compound; space group; system; functional; remark; transition level ε(+1/+2) measured from the VBM [eV]; transition level ε(+1/+2) measured down from the CBM [eV]; transition level ε(0/+1) measured from the VBM [eV]; donor ionization energy (0/+1) [eV]
calcium hafnium sulfide; Pnma; calcium self-interstitial (Ca_i); r²SCAN with HSE06 band edges; further charges may be stable; 2.32; 0.02; 2.33; 0.01